formula  symmetry  system  theory  remark  result
CsRb  P4/mmm  neutral Cs-on-Rb antisite, 32-atom cell  PBE  -  mean density of states in a window of roughly ±0.4 eV centred on EF 1.031 states/eV per atom
MgRuN2  R3m  neutral nitrogen vacancy (V_{N}) (next to 1 Mg and 3 Ru), 28-atom supercell  r2SCAN  -  mean density of states in a window of roughly ±0.4 eV centred on EF 0.435 states/eV per atom
NbWC2  P-6m2  neutral niobium vacancy (V_{Nb}), 32-atom supercell  r2SCAN  -  mean density of states in a window of roughly ±0.4 eV centred on EF 0.215 states/eV per atom
TiS2  -  substitutional aluminum on the titanium site (Al_{Ti}) in a sheet, 25% Al-doped  PBEsol  doubtful  mean density of states in a window of roughly ±0.4 eV centred on EF 0.240 states/eV per atom
Sn2CGe  R3m  substitutional phosphorus on the germanium site (P_{Ge}), 25% P-doped  PBEsol  -  mean density of states in a window of roughly ±0.4 eV centred on EF 0.224 states/eV per atom
Fe3Co4Ni5  Pm  substitutional gold on the nickel site (Au_{Ni}) (site 5 of 5), 20% Au-doped  PBEsol  -  mean density of states in a window of roughly ±0.4 eV centred on EF 0.853 states/eV per atom; spin polarization P close to the Fermi level -52.80 %; cell spin magnetic moment 16.86 Bohr magnetons; maximum site-projected spin moment 2.750 Bohr magnetons
Au5Sn  R32  Al substituting for Sn, 1 in 4  PBE  doubtful  mean density of states in a window of roughly ±0.4 eV centred on EF 0.281 states/eV per atom
BaTaO3  Pm-3m  -  WC  -  mean density of states in a window of roughly ±0.4 eV centred on EF 0.233 states/eV per atom